Simulation summary

## S adsorbed on clean Ru(10-10), coverage 1.1 nm⁻², reaction S(g) → S(surface), 0.92 nm² cell
r2SCAN+rVV10 results
remark: this method missed its lab check; r2SCAN+rVV10's magnetism here may be an artefact
cumulative average reaction energy up to this coverage, starting from zero: -6.19 eV

## Cl adsorbed on clean Pd(100), coverage 3.3 nm⁻², reaction 1/2 Cl2(g) → Cl(surface), 1.21 nm² cell
RPBE//r2SCAN+rVV10 results
remark: r2SCAN+rVV10 missed its lab check; its electronic state is in doubt; r2SCAN+rVV10's magnetism here may be an artefact
cumulative average reaction energy up to this coverage, starting from zero: -1.51 eV
average ΔE of reaction over the coverage range from 0.8 per nm² to the present coverage: -1.50 eV

## initially bare Nb(110), after adsorbing 4.3 H per nm², reaction H(g) → H(surface), 0.92 nm² cell
rev-vdW-DF2//r2SCAN+rVV10 results
remark: r2SCAN+rVV10 missed its lab check
cumulative average reaction energy up to this coverage, starting from zero: -3.38 eV

## Ge(100)-(2×1), with one H on each dimer atom, after replacing 0.8 H per nm² by Cl, reaction H(surface) + HCl(g) → Cl(surface) + H2(g), 1.28 nm² cell
RPBE//r2SCAN+rVV10 results
remark: r2SCAN+rVV10 missed its lab check on metals
cumulative average reaction energy up to this coverage, starting from zero: -0.52 eV

## 4H-SiC(000-1):H (one H per top C atom) following adsorption of 2.0 O per square nanometre, reaction H2O(g) → O(surface) + H2(g), 0.98 nm² cell
HSE06//r2SCAN+rVV10 results
remark: r2SCAN+rVV10 missed its lab check on metals; a rebuilt layer, which a real surface needn't reach; on the hexagonally stacked one of this polytype's two terraces
cumulative average reaction energy up to this coverage, starting from zero: 0.65 eV

## diamond(111), with one H on each top C atom, after adsorbing 1.1 HF per nm², reaction HF(g) → HF(surface, split or whole), 0.88 nm² cell
HSE06//r2SCAN+rVV10 results
remark: r2SCAN+rVV10 missed its lab check on metals; a rebuilt layer, which a real surface needn't reach; this coverage is unstable against its neighbours, or a lower structure was missed
cumulative average reaction energy up to this coverage, starting from zero: 2.96 eV

## β-Si3N4(10-10) with 4.5 NH2 and 4.5 NH per nm², after replacing 4.5 NH2 per nm² by Cl, reaction NH2(surface) + 1/2 Cl2(g) → Cl(surface) + 1/2 N2(g) + H2(g), 1.32 nm² cell
RPBE//r2SCAN+rVV10 results
remark: not checked against measurements
cumulative average reaction energy up to this coverage, starting from zero: -0.31 eV

## initially clean Si(111)-(2×2) adatom–rest-atom surface after adsorption of 1.3 F atoms per nm², reaction 1/2 F2(g) → F(surface), 1.53 nm² cell
RPBE//r2SCAN+rVV10 results
remark: r2SCAN+rVV10 missed its lab check on metals
cumulative average reaction energy up to this coverage, starting from zero: -4.36 eV

## rearranged form of fluorinated hexagonal La2O3(0001), with F, after replacing 0.8 O per nm² by 2 F each, reaction O(surface) + F2(g) → 2 F(surface) + 1/2 O2(g), 1.20 nm² cell
r2SCAN+rVV10 results
remark: not checked against measurements
cumulative average reaction energy up to this coverage, starting from zero: -5.09 eV

## Br adsorbed on clean Mo(100), coverage 1.3 nm⁻², reaction Br(g) → Br(surface), 0.79 nm² cell
r2SCAN+rVV10 results
remark: this method missed its lab check; a rebuilt layer, which a real surface needn't reach; r2SCAN+rVV10's magnetism here may be an artefact
cumulative average reaction energy up to this coverage, starting from zero: -4.43 eV

## rearranged form of amorphous SiO2 with free OH, after adsorbing 2.8 HF per nm², reaction HF(g) → HF(surface, split or whole), 1.45 nm² cell
rev-vdW-DF2//r2SCAN+rVV10 results
remark: not checked against measurements; a rebuilt layer, which a real surface needn't reach; its edge-sharing tetrahedra may be unusually reactive; one patch of a glass that a learned potential made
average ΔE of reaction over the coverage range from 1.4 per nm² to the present coverage: -1.09 eV

## F adsorbed on clean W(100), coverage 7.5 nm⁻², reaction F(g) → F(surface), 0.80 nm² cell
RPBE//r2SCAN+rVV10 results
remark: r2SCAN+rVV10 missed its lab check; r2SCAN+rVV10's magnetism here may be an artefact
cumulative average reaction energy up to this coverage, starting from zero: -5.30 eV

## CoSi2(111) with Si–Co–Si trilayer termination and 8.2 O atoms nm⁻² adsorbed on the initially clean surface, reaction 1/2 O2(g) → O(surface), 1.10 nm² cell
RPBE//r2SCAN+rVV10 results
remark: not checked against measurements; a rebuilt layer, which a real surface needn't reach
cumulative average reaction energy up to this coverage, starting from zero: -3.22 eV
average ΔE of reaction over the coverage range from 3.6 per nm² to the present coverage: -3.31 eV

## Cl adsorbed on clean In0.5Ga0.5As(110), coverage 5.5 nm⁻², reaction HCl(g) → Cl(surface) + 1/2 H2(g), 1.46 nm² cell
rev-vdW-DF2//r2SCAN+rVV10 results
remark: r2SCAN+rVV10 missed its lab check on metals; a rebuilt layer, which a real surface needn't reach; the alloy is an ordered stand-in
cumulative average reaction energy up to this coverage, starting from zero: -0.91 eV

## initially bare tetragonal SrTiO3(001), TiO2-ended, after replacing 7.4 O per nm² by S, reaction O(surface) + H2S(g) → S(surface) + H2O(g), 1.21 nm² cell
rev-vdW-DF2//r2SCAN+rVV10 results
remark: not checked against measurements; a rebuilt layer, which a real surface needn't reach
cumulative average reaction energy up to this coverage, starting from zero: 0.16 eV
average ΔE of reaction over the coverage range from 5.0 per nm² to the present coverage: 0.44 eV

## (10-10) surface of GaN, capped with one NH2 per top-layer Ga and one H per top-layer N, in which 6.1 NH2 per nm² have been replaced by F, reaction NH2(surface) + HF(g) → F(surface) + NH3(g), 0.99 nm² cell
rev-vdW-DF2//r2SCAN+rVV10 results
remark: not checked against measurements
cumulative average reaction energy up to this coverage, starting from zero: -0.66 eV
average ΔE of reaction over the coverage range from 4.1 per nm² to the present coverage: -0.38 eV